DFT results

* cubic Al₂Ni₆Y₃ (Im3̄m, #229), geometry optimized at the r²SCAN level: HSE06 + Boltzmann transport with a constant relaxation time (remark: the same calculation in r2SCAN missed its lab check on Hall coefficients for a constant mean free path; the mean Hall coefficient's sign depends on the scattering that is assumed) 295 K ordinary Hall coeff. (low field, − for electrons, + for holes) -2.65 ×10⁻¹⁰ m³/C
* YMgIn (P-62m), r2SCAN structure: HSE06 + Boltzmann transport with a constant mean free path (remark: the same calculation in r2SCAN missed its lab check; the mean Hall coefficient's sign depends on the scattering that is assumed; so anisotropic that a polycrystal's value can lie far from the mean) ordinary R_H at 295 K (H ∥ a, low-field limit, negative if electron-like) -41.3 ×10⁻¹⁰ m³/C, ordinary weak-field Hall coefficient at 295 K with the field along the c axis (negative for electron-like carriers) 48.6 ×10⁻¹⁰ m³/C, low-field ordinary Hall constant at 295 K, averaged over field directions (positive if hole-like) -11.3 ×10⁻¹⁰ m³/C
* tetragonal Cu₂Se₂Tl (I4/mmm, #139), geometry optimized at the r²SCAN level: r²SCAN + SOC + Boltzmann transport with a constant relaxation time (remark: the same calculation in r2SCAN missed its lab check on Hall coefficients for a constant mean free path; so anisotropic that a polycrystal's value can lie far from the mean) ordinary R_H at 295 K (H ∥ a, low-field limit, negative if electron-like) 0.517 ×10⁻¹⁰ m³/C, ordinary weak-field Hall coefficient at 295 K with the field along the c axis (negative for electron-like carriers) 1.92 ×10⁻¹⁰ m³/C, low-field ordinary Hall constant at 295 K, averaged over field directions (positive if hole-like) 0.984 ×10⁻¹⁰ m³/C
* YReB4 (Pbam), r2SCAN structure, axes c < a < b: PBEsol + Boltzmann transport with a constant mean free path (remark: the same calculation in r2SCAN missed its lab check; the mean Hall coefficient's sign depends on the scattering that is assumed) ordinary R_H at 295 K (H ∥ a, low-field limit, negative if electron-like) -1.01 ×10⁻¹⁰ m³/C, ordinary low-field Hall coefficient R_H for B ∥ b at 295 K (negative for electrons) -3.68 ×10⁻¹⁰ m³/C, ordinary weak-field Hall coefficient at 295 K with the field along the c axis (negative for electron-like carriers) -4.06 ×10⁻¹⁰ m³/C, low-field ordinary Hall constant at 295 K, averaged over field directions (positive if hole-like) -2.92 ×10⁻¹⁰ m³/C
* orthorhombic Cu₄Si₄Zr₃ (Immm, #71), structure optimized with r2SCAN, axes chosen so that c > b > a: r²SCAN + Boltzmann transport with a constant mean free path (remark: this method missed its lab check) ordinary R_H at 295 K (H ∥ a, low-field limit, negative if electron-like) -1.50 ×10⁻¹⁰ m³/C, ordinary low-field Hall coefficient R_H for B ∥ b at 295 K (negative for electrons) 3.11 ×10⁻¹⁰ m³/C, ordinary weak-field Hall coefficient at 295 K with the field along the c axis (negative for electron-like carriers) 6.04 ×10⁻¹⁰ m³/C, low-field ordinary Hall constant at 295 K, averaged over field directions (positive if hole-like) 2.55 ×10⁻¹⁰ m³/C
* NiPd2Te2 (Ibam), r2SCAN structure, axes c < a < b: LAK + Boltzmann transport with a constant mean free path (remark: the same calculation in r2SCAN missed its lab check; the mean Hall coefficient's sign depends on the scattering that is assumed) ordinary R_H at 295 K (H ∥ a, low-field limit, negative if electron-like) 2.00 ×10⁻¹⁰ m³/C, ordinary low-field Hall coefficient R_H for B ∥ b at 295 K (negative for electrons) -3.98 ×10⁻¹⁰ m³/C, ordinary weak-field Hall coefficient at 295 K with the field along the c axis (negative for electron-like carriers) -0.653 ×10⁻¹⁰ m³/C, low-field ordinary Hall constant at 295 K, averaged over field directions (positive if hole-like) -0.876 ×10⁻¹⁰ m³/C
* cubic AsPdSe (P2₁3, #198), geometry optimized at the r²SCAN level: PBEsol + Boltzmann transport with a constant relaxation time (remark: the same calculation in r2SCAN missed its lab check on Hall coefficients for a constant mean free path; the mean Hall coefficient's sign depends on the scattering that is assumed) 295 K ordinary Hall coeff. (low field, − for electrons, + for holes) -1.75 ×10⁻¹⁰ m³/C
* hexagonal PRuTi (P6̄2m, #189), geometry optimized at the r²SCAN level: PBEsol + Boltzmann transport with a constant relaxation time (remark: the same calculation in r2SCAN missed its lab check on Hall coefficients for a constant mean free path; a component's sign depends on the scattering that is assumed; so anisotropic that a polycrystal's value can lie far from the mean) ordinary R_H at 295 K (H ∥ a, low-field limit, negative if electron-like) -0.885 ×10⁻¹⁰ m³/C, ordinary weak-field Hall coefficient at 295 K with the field along the c axis (negative for electron-like carriers) 13.4 ×10⁻¹⁰ m³/C, low-field ordinary Hall constant at 295 K, averaged over field directions (positive if hole-like) 3.89 ×10⁻¹⁰ m³/C
* Zr5GaSn3 (P63/mcm), r2SCAN structure: LAK + Boltzmann transport with a constant mean free path (remark: the same calculation in r2SCAN missed its lab check; the mean Hall coefficient's sign depends on the scattering that is assumed; may not be converged; so anisotropic that a polycrystal's value can lie far from the mean) ordinary R_H at 295 K (H ∥ a, low-field limit, negative if electron-like) -0.898 ×10⁻¹⁰ m³/C, ordinary weak-field Hall coefficient at 295 K with the field along the c axis (negative for electron-like carriers) -1.67 ×10⁻¹⁰ m³/C, low-field ordinary Hall constant at 295 K, averaged over field directions (positive if hole-like) -1.16 ×10⁻¹⁰ m³/C
* B11 ZrAg (P4/nmm), r2SCAN structure: PBEsol + Boltzmann transport with a constant relaxation time (remark: the same calculation in r2SCAN missed its lab check on Hall coefficients for a constant mean free path; a component's sign depends on the scattering that is assumed) ordinary R_H at 295 K (H ∥ a, low-field limit, negative if electron-like) 1.34 ×10⁻¹⁰ m³/C, ordinary weak-field Hall coefficient at 295 K with the field along the c axis (negative for electron-like carriers) 0.980 ×10⁻¹⁰ m³/C, low-field ordinary Hall constant at 295 K, averaged over field directions (positive if hole-like) 1.22 ×10⁻¹⁰ m³/C
* La2Zn3Ge6 (Cmcm), r2SCAN structure, axes c < a < b: r²SCAN + Boltzmann transport with a constant mean free path (remark: this method missed its lab check; the bands' parts of the mean Hall coefficient nearly cancel, so unequal scattering could change even its sign; so anisotropic that a polycrystal's value can lie far from the mean) ordinary R_H at 295 K (H ∥ a, low-field limit, negative if electron-like) -15.9 ×10⁻¹⁰ m³/C, ordinary low-field Hall coefficient R_H for B ∥ b at 295 K (negative for electrons) 12.2 ×10⁻¹⁰ m³/C, ordinary weak-field Hall coefficient at 295 K with the field along the c axis (negative for electron-like carriers) -24.1 ×10⁻¹⁰ m³/C, low-field ordinary Hall constant at 295 K, averaged over field directions (positive if hole-like) -9.27 ×10⁻¹⁰ m³/C
* rhombohedral Na₅Sn₂ (R3̄m, #166), geometry optimized at the r²SCAN level: r²SCAN + Boltzmann transport with a constant mean free path (remark: this method missed its lab check; a component's sign depends on the scattering that is assumed) ordinary R_H at 295 K (H ∥ a, low-field limit, negative if electron-like) 11.2 ×10⁻¹⁰ m³/C, ordinary weak-field Hall coefficient at 295 K with the field along the c axis (negative for electron-like carriers) -0.192 ×10⁻¹⁰ m³/C, low-field ordinary Hall constant at 295 K, averaged over field directions (positive if hole-like) 7.38 ×10⁻¹⁰ m³/C
* cubic NiSbZn (F4̄3m, #216), geometry optimized at the r²SCAN level: PBEsol + Boltzmann transport with a constant mean free path (remark: the same calculation in r2SCAN missed its lab check) 295 K ordinary Hall coeff. (low field, − for electrons, + for holes) 1.82 ×10⁻¹⁰ m³/C
* MgAg2Zn (Fm-3m): RPBE + Boltzmann transport with electron-phonon scattering (remark: the same calculation in r2SCAN missed its lab check on Hall coefficients for a constant mean free path) 295 K ordinary Hall coeff. (low field, − for electrons, + for holes) 0.219 ×10⁻¹⁰ m³/C, Hall mobility limited by electron-phonon scattering at T = 295 K 3.9 cm²/(V s)
* AuCu3-type Tl₃Y: RPBE + Boltzmann transport with electron-phonon scattering (remark: the same calculation in r2SCAN missed its lab check on Hall coefficients for a constant mean free path) 295 K ordinary Hall coeff. (low field, − for electrons, + for holes) -2.66 ×10⁻¹⁰ m³/C, Hall mobility limited by electron-phonon scattering at T = 295 K 12 cm²/(V s)
* Heusler InLuPd₂, geometry optimized at the r²SCAN level: LAK + Boltzmann transport with a constant mean free path (remark: the same calculation in r2SCAN missed its lab check; the mean Hall coefficient's sign depends on the scattering that is assumed) 295 K ordinary Hall coeff. (low field, − for electrons, + for holes) 0.864 ×10⁻¹⁰ m³/C